DFT results

cubic Ge(SeO$_{3}$)$_{2}$ [Pa-3], Cl$_{O}$ defect | r2SCAN with HSE06 band edges | unpaired electrons (charge +1): 0.00 | unpaired electrons (charge 0): 1 | unpaired electrons (charge -1): 0.00